C_O with added H near the a-SiO2/a-InGaZnO4 interface, at a depth of 2.5 Å in amorphous InGaZnO4 from interface 2; TASK (remark: one site in one model; a metastable level in HSE06; the glass itself may hold the carrier; the passivant doesn't stay bonded at the defect; includes a wider rearrangement of the stack; an unsure charge correction; the same calculation in HSE06 missed its lab check); transition level above valence band of amorphous InGaZnO4 (+7/+6): 2.23 eV